## Mn2HfWO8 in Cmmm
HSE06 results
remark: not the ground state
largest spin moment on one atom: 3.524 μB

## Ga2PdRhLa (1 0 0) surface in P4/nmm, no. 129, 4.3 Å film
HSE06 results
theoretical band gap: 0.00 eV

## ilmenite-type VCuO3 in R-3, no. 148, point defect Ta_{Cu}, 1 in 8
r²SCAN+D3(BJ)-ATM results
net spin moment of the cell: 4 μB
largest spin moment on one atom: 0.820 μB

## CuPt-ordered GaInSb2 (11-20) surface, 6.7 Å film
r2SCAN results
theoretical band gap: 0.30 eV
experimental value: bulk Ga0.5In0.5Sb (alloy, F-43m): band gap 0.34 eV

## LaIn3Bi2 in C2/c, (001) surface, 13.8 Å film
WC results
remark: doubtful: it includes the strain energy of another functional's geometry
surface energy: 0.48 J/m2

## Ga5Co4Rh in P4/mmm, no. 123, point defect v_{Rh}^0, 40-atom cell, from the pure elements
PBEsol results
formation energy: 1.31 eV

## AlPd2Pt in I4/mcm, no. 140, point defect Ga_{Pt}, 1 in 8
PBEsol results
substitution energy: -0.72 eV

## VCaGe3 (10-10) surface in P6_3/mmc, no. 194, 21.3 Å film
r2SCAN results
density of states within about 0.2 eV of the Fermi level: 0.314 states/eV per atom

## rhombohedral Al4C3, point defect Cl_{C} (6-fold site), 1 in 21
HSE06 results
theoretical widest gap near the Fermi level: 1.382 eV
theoretical gap between filled and empty levels: 0.000 eV
experimental value: undoped Al4C3 (R-3m): band gap 3.0 eV (approximate value)

## Zr3HfP4 in P3m1, no. 156, point defect v_{P}^0 (site 2 of 4), 32-atom cell, from the pure elements
r²SCAN+D3(BJ) results
formation energy: 4.23 eV

## InAuSc in P-62m, no. 189
PBEsol results
elastic constant C33: 122.9 GPa
elastic constant C44: 68.09 GPa
Poisson's ratio (Hill average): 0.280
longitudinal speed of sound in a polycrystal: 4.248 km/s
transverse speed of sound in a polycrystal: 2.350 km/s
elastic Debye temperature: 287.6 K

## TlIn4I5 in Immm, (100) surface, 7.2 Å film
HSE03 results
electron affinity: 3.38 eV

## In5AgY in P4/mmm, no. 123, point defect Al_{In} (12-fold site), 3.33% Al
HSE06 results
density of states within about 0.4 eV of the Fermi level: 0.355 states/eV per atom

## Zn3Cd3S2Te4 in Pm, no. 6
r2SCAN results
hole mass (harmonic mean over directions): 0.277 m_e

## Al2Ga5InSb8 in P1, no. 1, point defect v_{Sb}^0 (site 1 of 8), 32-atom cell, from the pure elements
r2SCAN results
formation energy: 3.14 eV

## Ni2Pd3Co2 (11-20) surface in R3m, no. 160, 5.2 Å film
SevenNet-l3i5 (machine-learned potential) results
surface energy: 1.56 J/m2